Q: What does SevenNet-0 (machine-learned potential) give for Nb₅HfN₆ [C2/m, #12]?
A: The bulk modulus B0 is 303 GPa.